DFT results

compound	space group	case	method	remark	result
AuGaTe2	I-42d	-	HSE06	-	calculated Eg (direct) 0.267 eV
Sn3NO4F3	R3	at 5 GPa	mBJ	-	calculated Eg 1.83 eV
HfSi7	Fm-3m	-	OFR2	-	formation enthalpy 0.30 eV atom⁻¹
InGa4Sb5	I-4m2	-	r2SCAN	doubtful: the gap is so narrow that the bands may be inverted	average electron effective mass 0.02 m_0